When the Sr-Y pair (Sr_Hf–Y_Hf) in ordered Hf₀.₅Zr₀.₅O₂ (space group No. 7) (polar orthorhombic phase, Hf and Zr in alternate (001) planes, charge 0, spin 1/2, about C1 symmetry, nucleus: Zr with 7 O at 2.06 to 2.23 Å, 2.13 Å from the atom with the most spin) is calculated with r2SCAN on HSE06 geometries (remark: a lower, rearranged state exists; the isotropic part lacks core polarization; in a test radical the isotropic part was over 25% off the all-electron value), the axial hyperfine parameter b of ⁹¹Zr (defined by A∥ = a + 2b) is -0.40 MHz.
When the Mg-Nb pair (Mg_Zr–Nb_Zr) in monoclinic zirconium dioxide (space group No. 14) (charge -2, spin 1/2, about C1 symmetry, nucleus: Zr with 7 O at 2.06 to 2.28 Å, 3.44 Å from the atom with the most spin) is calculated with PBEsol on HSE06 geometries (remark: hardly checked against measurements for such a metal; the isotropic part lacks core polarization), the axial hyperfine parameter b of ⁹¹Zr (defined by A∥ = a + 2b) is 0.69 MHz.
When the P-P pair (P_Si–P_Si) in zircon (ZrSiO₄) (charge +1, spin 1/2, about Cs symmetry, nucleus: Zr with 8 O at 2.18 to 2.37 Å, with the most spin) is calculated with r2SCAN on HSE06 geometries (remark: hardly checked against measurements for such a metal; this charge is never the stable one; the orbital term is left out, and may be large; the isotropic part lacks core polarization; in a test radical the isotropic part was over 25% off the all-electron value), the axial hyperfine parameter b of ⁹¹Zr (defined by A∥ = a + 2b) is 22.3 MHz.